{"compound": "GaN in the NaCl (B1) structure containing 12.5% beryllium and 12.5% tin on the metal sites", "system": "stress-free, one quasi-random Ga36Be6Sn6N48 cell", "method": "DFT (PBEsol)", "remark": "the same calculation in HSE06 missed its lab check", "calculated band gap (counting any defect levels) [eV]": 1.09}
{"compound": "polar orthorhombic (Pca21) HfO2 with Tm on 6.25% of the cation sites and compensating vacancies on 1.56% of the O sites", "system": "stress-free, one quasi-random Hf30Tm2O63 cell, uniform polarization reversal through the tetragonal structure", "method": "HSE06 on r²SCAN+rVV10 geometries", "remark": "the tetragonal structure is distorted; 4f levels left out", "calculated band gap (at the transition state) [eV]": 5.55}
{"compound": "AbbA/CaB-stacked ZrSSe over GaSe (S, Zr and Se planes from the bottom up)", "system": "sites lettered from the bottom, anions in capitals, strained to a common lattice", "method": "HSE06 on r²SCAN+rVV10 geometries", "remark": "not checked against measurements", "calculated band gap [eV]": 1.26}
{"compound": "bilayer of GaSe-type GaInSe2 (Se-Ga-In-Se from the bottom) on SnSe2 in AbC AccA stacking", "system": "sites lettered from the bottom, anions in capitals, strained to a common lattice", "method": "DFT-LDA", "remark": "not checked against measurements", "calculated band gap [eV]": 0.48}
{"compound": "wurtzite AlN with Sr on 12.5% of the cation sites and Ge on 12.5% of the cation sites", "system": "stress-free, one quasi-random Al36Sr6Ge6N48 cell", "method": "HSE06 on r²SCAN+rVV10 geometries", "remark": "this method missed its lab check", "calculated band gap (counting any defect levels) [eV]": 2.57}
{"compound": "antipolar orthorhombic (Pbca) Hf0.5Zr0.5O2 with Sr on 3.12% of the cation sites and compensating vacancies on 1.56% of the O sites", "system": "clamped to the polar phase's (111) plane at +1% biaxial strain, in its own lowest orientation, one quasi-random Zr16Hf15SrO63 cell", "method": "HSE06 on r²SCAN+rVV10 geometries", "remark": "not checked against measurements", "calculated band gap (counting any defect levels) [eV]": 5.50}
{"compound": "rock salt GaN with Ca on 25% of the cation sites and Sn on 25% of the cation sites", "system": "stress-free, one quasi-random Ga24Ca12Sn12N48 cell", "method": "DFT (PBEsol)", "remark": "the same calculation in HSE06 missed its lab check", "calculated band gap (counting any defect levels) [eV]": 1.04}
{"compound": "calcium and hafnium co-doped AlN, hexagonal BN-like polymorph with planarity enforced, 16.7% and 16.7% of cation sites respectively", "system": "clamped to the wurtzite phase's (0001) plane at +2% biaxial strain, one quasi-random Al32Ca8Hf8N48 cell", "method": "r²SCAN+rVV10", "remark": "the same calculation in HSE06 missed its lab check", "calculated band gap (counting any defect levels) [eV]": 1.18}
{"compound": "rock salt ZnO with S on 4.17% of the anion sites", "system": "stress-free, Zn48O46S2 cell", "method": "HSE06 on r²SCAN+rVV10 geometries", "remark": "this method missed its lab check", "calculated band gap (counting any defect levels) [eV]": 2.59}
{"compound": "P21/c Hf0.5Zr0.5O2 with 6.25% of the cations replaced by Al and 6.25% by P", "system": "stress-free, one quasi-random Hf14Zr14Al2P2O64 cell", "method": "HSE06 on r²SCAN+rVV10 geometries", "remark": "not checked against measurements; a more distorted form of the stress-free monoclinic phase is lower", "calculated band gap (counting any defect levels) [eV]": 5.40}
{"compound": "w-ZnO:Cd with Cd at 25% of cation sites", "system": "(0001) film at +1% biaxial strain, one quasi-random Zn36Cd12O48 cell, lowest unconstrained path found for polarization reversal in 48 formula units", "method": "HSE06 on r²SCAN+rVV10 geometries", "calculated band gap (at the transition state) [eV]": 2.06}
{"compound": "La/F co-doped ZrO2 (antipolar o-phase, Pbca, 6.25% La on cation sites, 3.12% F on anion sites)", "system": "stress-free, one quasi-random Zr30La2O62F2 cell", "method": "DFT (PBEsol)", "remark": "not checked against measurements", "calculated band gap (counting any defect levels) [eV]": 3.68}
{"compound": "polar orthorhombic (Pca21) ZrO2 with La on 6.25% of the cation sites and compensating vacancies on 1.56% of the O sites", "system": "(111) film at +2% biaxial strain, one quasi-random Zr30La2O63 cell, uniform polarization reversal with oxygen crossing the cation planes, through Pbcm", "method": "HSE06 on r²SCAN+rVV10 geometries", "calculated band gap (at the transition state) [eV]": 4.92}
{"compound": "wurtzite AlN with 8.33% Mg and 8.33% Zr on the cation sublattice", "system": "(0001) film at +3% biaxial strain, one quasi-random Al40Mg4Zr4N48 cell, lowest unconstrained path found for polarization reversal in 48 formula units", "method": "HSE06 on r²SCAN+rVV10 geometries", "calculated band gap (at the transition state) [eV]": 3.35}
{"compound": "Tb-substituted polar orthorhombic HfO2 with Tb on 6.25% of cation sites and 1.56% of the O sites vacant to compensate it", "system": "stress-free, one quasi-random Hf30Tb2O63 cell, lowest unconstrained path found for polarization reversal in 32 formula units", "method": "HSE06 on r²SCAN+rVV10 geometries", "remark": "4f levels left out", "calculated band gap (at the transition state) [eV]": 5.04}
{"compound": "1L AlInSe3 (α-In2Se3 prototype, bottom→top Se-Al-Se-In-Se)", "system": "the polar form is the one with its fourfold metal below, in the reversed form with its fourfold metal above, on the polar form's lattice", "method": "PBEsol with spin-orbit coupling", "remark": "not checked against measurements", "calculated band gap [eV]": 1.35}
{"compound": "perovskite CaTiO3 supercell of 8 formula units with 1 Ti replaced by Ga and another 1 by Ta", "system": "lowest arrangement found, stress-free, space group P1", "method": "HSE06 on r²SCAN+rVV10 geometries", "remark": "not checked against measurements", "calculated band gap [eV]": 3.98}
{"compound": "wurtzite GaN with 12.5% Be and 12.5% Ge on the cation sublattice", "system": "stress-free, one quasi-random Ga36Be6Ge6N48 cell, lowest unconstrained path found for polarization reversal in 48 formula units", "method": "HSE06 on r²SCAN+rVV10 geometries", "calculated band gap (at the transition state) [eV]": 2.96}
{"compound": "tetragonal HfO2:Sr,Mo (P42/nmc, 3.12% Sr and 3.12% Mo relative to all cations)", "system": "stress-free, one quasi-random Hf30SrMoO64 cell", "method": "r²SCAN+rVV10", "remark": "not checked against measurements; the tetragonal cell is distorted, and is tetragonal only on average", "calculated band gap (counting any defect levels) [eV]": 2.61}
{"compound": "wurtzite AlN with 8.33% Zn and 8.33% Sn on the cation sublattice", "system": "stress-free, one quasi-random Al40Zn4Sn4N48 cell, uniform polarization reversal through the layered hexagonal structure", "method": "HSE06 on r²SCAN+rVV10 geometries", "calculated band gap (at the transition state) [eV]": 3.33}
{"compound": "wurtzite ZnO with Na on 16.7% of the cation sites and Ga on 16.7% of the cation sites", "system": "stress-free, one quasi-random Zn32Na8Ga8O48 cell", "method": "HSE06 on r²SCAN+rVV10 geometries", "remark": "this method missed its lab check", "calculated band gap (counting any defect levels) [eV]": 1.84}
{"compound": "lithium and scandium co-doped ZnO, hexagonal BN-like polymorph with planarity enforced, 8.33% and 8.33% of cation sites respectively", "system": "stress-free, one quasi-random Zn40Li4Sc4O48 cell", "method": "HSE06 on r²SCAN+rVV10 geometries", "remark": "this method missed its lab check", "calculated band gap (counting any defect levels) [eV]": 2.73}
{"compound": "two-layer stack of CdI2-type ZnBr2 atop PtSe2 in antiparallel AbC AcB order", "system": "sites lettered from the bottom, anions in capitals, strained to a common lattice", "method": "HSE06 on r²SCAN+rVV10 geometries", "remark": "not checked against measurements", "calculated band gap [eV]": 1.96}
{"compound": "t-phase HfO2 (P42/nmc) with 6.25% Y (cation-site basis) and 1.56% compensating O vacancies (O-site basis)", "system": "clamped to the polar phase's (001) plane at -2% biaxial strain, in its own lowest orientation, one quasi-random Hf30Y2O63 cell", "method": "HSE06 on r²SCAN+rVV10 geometries", "remark": "not checked against measurements", "calculated band gap (counting any defect levels) [eV]": 6.00}
{"compound": "AlN in the NaCl (B1) structure containing 4.17% beryllium and 4.17% silicon on the metal sites", "system": "stress-free, one quasi-random Al44Be2Si2N48 cell", "method": "HSE06 on r²SCAN+rVV10 geometries", "remark": "this method missed its lab check", "calculated band gap (counting any defect levels) [eV]": 5.38}
{"compound": "HfO2 in the polar orthorhombic Pca2_1 structure with Y replacing 6.25% and Gd replacing 6.25% of the cations, charge-balanced by vacancies on 3.12% of the O sites", "system": "stress-free, one quasi-random Hf28Y2Gd2O62 cell, lowest unconstrained path found for polarization reversal in 32 formula units", "method": "HSE06 on r²SCAN+rVV10 geometries", "remark": "4f levels left out", "calculated band gap (at the transition state) [eV]": 5.61}
{"compound": "AbC AbC-stacked SnSSe/PtSe2 heterobilayer with SnSSe on top, ordered Se-Sn-S from the bottom", "system": "sites lettered from the bottom, anions in capitals, strained to a common lattice", "method": "DFT-LDA", "remark": "not checked against measurements", "calculated band gap [eV]": 0.21}
{"compound": "polar orthorhombic (Pca21) HfO2 with Al on 12.5% of the cation sites and Mo on 6.25% of the cation sites", "system": "stress-free, one quasi-random Hf26Al4Mo2O64 cell, lowest unconstrained path found for polarization reversal in 32 formula units", "method": "HSE06 on r²SCAN+rVV10 geometries", "remark": "the saddle is unconfirmed", "calculated band gap (at the transition state) [eV]": 3.07}
{"compound": "Pca2_1 ZrO2:Sc with 6.25% Sc on the cation sublattice and 1.56% compensating plus 3.12% uncompensated V_O on the O sublattice", "system": "stress-free, one quasi-random Zr30Sc2O61 cell, uniform polarization reversal through the tetragonal structure", "method": "HSE06 on r²SCAN+rVV10 geometries", "calculated band gap (at the transition state) [eV]": 1.99}
{"compound": "zinc blende AlN with Be on 12.5% of the cation sites and Ti on 12.5% of the cation sites", "system": "stress-free, one quasi-random Al36Be6Ti6N48 cell", "method": "HSE06 on r²SCAN+rVV10 geometries", "remark": "this method missed its lab check", "calculated band gap (counting any defect levels) [eV]": 3.35}
{"compound": "Zn+Mo co-substituted GaN in the zinc blende structure (cation site fractions: Zn 25%, Mo 8.33%)", "system": "stress-free, one quasi-random Ga32Zn12Mo4N48 cell", "method": "HSE06 on r²SCAN+rVV10 geometries", "remark": "this method missed its lab check", "calculated band gap (counting any defect levels) [eV]": 1.34}
{"compound": "polar orthorhombic (Pca21) HfO2 with Al on 6.25% of the cation sites and Ta on 6.25% of the cation sites", "system": "(001) film at -2% biaxial strain, one quasi-random Hf28Al2Ta2O64 cell, uniform polarization reversal through the tetragonal structure", "method": "HSE06 on r²SCAN+rVV10 geometries", "calculated band gap (at the transition state) [eV]": 5.50}